{"formula": "GaSn3As5", "sg": "P2_1", "xc": "r2SCAN+rVV10", "magnetic moment [μB/atom]": 0.0}